Formula	Symmetry	Functional	Result
TlCrSn2Cl8	P-1	r²SCAN+U+rVV10	hole mass (at 18° from [111]) 0.72 m_e; hole mass (at 23° from [01−1]) 2.4 m_e; hole mass (at 20° from a) 11 m_e
Mg2Mn3O8	P6_3mc	r²SCAN+U	hole mass (in the ab plane) 5.2 m_e; hole mass (along c) 5.0 m_e
CaMgO7Si2Sr	P2_1	r2SCAN	hole mass (along a) 1.7 m_e; hole mass (along b) 35 m_e; hole mass (normal to the ab plane) 42 m_e
BaCrF6	C2/m	r²SCAN+U	hole mass (along b) 4.8 m_e; hole mass (at 23° from a) 6.4 m_e; hole mass (at 23° from the normal to the ab plane) 13 m_e